Simulation summary

r2SCAN meta-GGA run on La₃Pd₆Ag₂ in Im3̄m finished: imaginary part of the interband dielectric function at 0.5 eV = 34, imaginary part of the interband dielectric function at 0.75 eV = 44, imaginary part of the interband dielectric function at 1 eV = 39, imaginary part of the interband dielectric function at 1.25 eV = 24, imaginary part of the interband dielectric function at 1.5 eV = 23, imaginary part of the interband dielectric function at 2 eV = 21